Simulation summary

r2SCAN run on Al (Fm-3m), Cu-S complex (substitutional Cu and off-center substitutional S on two Al sites), 108-atom host supercell finished: Cu–S interatomic distance (most energetically favourable geometry identified) = 2.34 Å